When La<sub>2</sub>Ni<sub>2</sub>Ga [P4/mbm, No. 127] is calculated with HSE06 (remark: doubtful: it includes the strain energy of another functional's geometry), the formation energy is -0.5 eV atom⁻¹. When Ba<sub>2</sub>Zn [I4/mcm, No. 140] is calculated with SevenNet-l3i5 (machine-learned potential), the formation energy is -0.1 eV atom⁻¹. When Co8Pt [I4/mmm] is calculated with r2SCAN, the formation energy is 0.0 eV atom⁻¹. When a sheet of GdSI [Pmmn, No. 59] (layer number N = 1) is calculated with PET-OMat-S+D3(BJ) (machine-learned potential), the formation energy is -2.0 eV atom⁻¹. We ran AM05 on Ni2Cu2Al3 [R3m] (remark: doubtful: it includes the strain energy of another functional's geometry) and found that its formation energy is -0.1 eV atom⁻¹. We ran PBEsol on La2Y2Al3Ga [P-4m2] and found that its formation energy is -0.4 eV atom⁻¹. When Ca<sub>2</sub>Cu<sub>2</sub>Sn [C2/c, No. 15] is calculated with MACE-MPA-0 (machine-learned potential), the formation energy is -0.4 eV atom⁻¹. When Ca<sub>2</sub>RuH<sub>6</sub> [Fm-3m, No. 225] is calculated with HSE06, the formation energy is -0.7 eV atom⁻¹. When Ba<sub>2</sub>Sr<sub>6</sub>Mg [Immm, No. 71] is calculated with AM05 (remark: doubtful: it includes the strain energy of another functional's geometry), the formation energy is 0.0 eV atom⁻¹. When K<sub>2</sub>InTiCl<sub>6</sub> [R-3, No. 148] is calculated with HSE06, the formation energy is -1.8 eV atom⁻¹. We ran PBEsol on Hf2Nb2CN2 [Imm2] and found that its formation energy is -1.2 eV atom⁻¹. We ran r2SCAN on Mn<sub>3</sub>ReAu<sub>4</sub>Ga<sub>8</sub> [Fmm2, No. 42] (remark: doubtful: it includes the strain energy of another functional's geometry) and found that its formation energy is -0.1 eV atom⁻¹. We ran OFR2 on Cu<sub>6</sub>Ru<sub>6</sub>NbIr<sub>3</sub> [P3m1, No. 156] (remark: doubtful: it includes the strain energy of another functional's geometry) and found that its formation energy is 0.1 eV atom⁻¹. When ZrTi<sub>3</sub>C<sub>2</sub>Se<sub>2</sub> [P3m1, No. 156] is calculated with PET-OMAD-S+D3(BJ) (machine-learned potential), the formation energy is -1.3 eV atom⁻¹. We ran r2SCAN+D3(BJ) on Nb2O5 [Pmmn] and found that its formation energy is -2.9 eV atom⁻¹. As measured, Nb2O5 (phase not stated) has a formation enthalpy of -1901 kJ/mol (298 K). We ran SevenNet-0+D3(BJ) (machine-learned potential) on Zn<sub>5</sub>S<sub>4</sub>Se [I-4, No. 82] and found that its formation energy is -0.8 eV atom⁻¹.